Computed values

NiS₂, (100)-oriented film, roughly 9 Å in thickness, outermost S sites occupied by O by GGA-PBEsol -> work function 5.41 eV
tetragonal GaPd₂SrSi (100) surface (P4/nmm), 8.6 Å thick film by GGA-PBEsol -> work function 3.63 eV
CdLu, (110)-oriented film, roughly 13 Å in thickness, outermost Cd sites occupied by In by GGA-PBEsol -> work function 4.00 eV
hexagonal PtBa (112̄0) surface (P6₃/mmc), 5.0 Å thick film by SCAN+rVV10 -> work function 1.74 eV
double perovskite WCoSr₂O₆ (100) surface (I4/m), 11.0 Å thick film by GGA-PBEsol (remark: not the ground state) -> work function 4.28 eV
rhombohedral Pd₂Mo (112̄0) surface (R3̄m), 11.0 Å thick film by BLYP -> work function 4.09 eV
orthorhombic AgCa₂N (110) surface (Cmcm), 10.4 Å thick film by DFT-LDA -> work function 2.75 eV
tetragonal Cu₄Ag (110) surface (P4/mmm), 7.6 Å thick film by DFT-LDA -> work function 4.90 eV
Mn2Ga2Sn (P-3m1), (0001) surface, 14.9 Å film by GGA-PBEsol -> work function 4.57 eV
RuCoCu2 (P4/mmm), (110) surface, 3.5 Å film by r²SCAN (remark: doubtful) -> work function 4.70 eV
Sn₂Al₂GaRhSc₃, (010)-oriented film, ~12 Å thick ({10-10} of the parent hexagonal lattice), outermost Sc replaced by Mg by GGA-PBEsol -> work function 3.95 eV
cubic RhAsS (110) surface (P2₁3), 8.1 Å thick film by GGA-PBEsol (remark: doubtful) -> work function 4.46 eV
BaZn2AsSb (P4/nmm), (100) surface, 9.7 Å film by DFT-LDA -> work function 3.79 eV
monoclinic Ba₂N₂F (010) surface (C2/c), 4.1 Å thick film by r2SCAN+SOC -> work function 1.24 eV
rhombohedral ZnSnSbBi (112̄0) surface (R3m), 6.8 Å thick film by r2SCAN+SOC -> work function 4.67 eV
Mn₃Sb, (111)-oriented film, roughly 9 Å in thickness, outermost Mn sites occupied by Fe by r²SCAN -> work function 4.42 eV
orthorhombic Hf₂BN (100) surface (Cmcm), 8.3 Å thick film by r²SCAN -> work function 3.90 eV
Al₅CuY₃, (101̄0)-oriented film, thickness ≈ 12 Å, indices referred to the ordered cell, Lu substituted for the outermost Y by r²SCAN -> work function 3.61 eV
tetragonal IrV₈ (110) surface (I4/mmm), 18.8 Å thick film by r²SCAN -> work function 4.85 eV
hexagonal CuNiLa₂Ge₂ (112̄0) surface (P6̄m2), 6.2 Å thick film by GGA-PBEsol -> work function 3.60 eV
hcp Sn (101̄1) surface, 10.2 Å thick film by r²SCAN -> work function 4.25 eV [observed: Sn (β (white tin), I41/amd): work function = 4.3 eV (photoelectric)]
rhombohedral WTa₃ (0001) surface (R3̄m), 3.8 Å thick film by GGA-PBEsol -> work function 3.87 eV
orthorhombic Hf₃Se (010) surface (Cmcm), 10.2 Å thick film by GGA-PBEsol -> work function 3.97 eV
tetragonal Pd₂CoFe (100) surface (I4/mmm), 7.5 Å thick film by GGA-PBEsol -> work function 4.76 eV
Ga₂Pd₂ScLa, (101̄0)-oriented film, roughly 12 Å in thickness, outermost Ga sites occupied by Al by HSE -> work function 4.36 eV
monoclinic Sc₃GeTe₂ (010) surface (C2/c), 6.0 Å thick film by GGA-PBEsol -> work function 3.72 eV
NiSc₂As, (010)-oriented film, with a thickness of about 9 Å, orientation given in the ordered crystal's own axes by HSE (remark: doubtful: the cells may be in different spin or electronic states, so their differences needn't come from the stated change) -> work function 3.95 eV
tetragonal NiPd₃PtFe₅ (110) surface (P4mm), 7.5 Å thick film by HSE03 -> work function 4.46 eV
monoclinic Al₃Ag₈ (001) surface (C2/m), 10.1 Å thick film by r2SCAN+D3(BJ)-ATM+SOC -> work function 4.19 eV
Cu₂LaP₂, (101̄1)-oriented film, with a thickness of about 12 Å, orientation given in the ordered crystal's own axes by HSE -> work function 4.27 eV
orthorhombic AlNiLaMg (110) surface (Cmc2₁), 4.0 Å thick film by GGA-PBEsol -> work function 3.54 eV
tetragonal ordered PdIn₀.₅Al₀.₅ (110) surface (P4/mmm), 8.6 Å thick film by GGA-PBEsol -> work function 4.67 eV